TASK run on V_O + N near the interface of a-Al₂O₃ on bixbyite In₂O₃(001), 5.2 Å into the amorphous Al2O3 from interface 1 (remark: one site in one model; a metastable level in HSE06; includes a wider rearrangement of the stack; the same calculation in HSE06 missed its lab check) finished: +2/+1 thermodynamic transition level with respect to the VBM of bixbyite In₂O₃ = 2.50 eV, +1/0 thermodynamic transition level with respect to the VBM of bixbyite In₂O₃ = 0.89 eV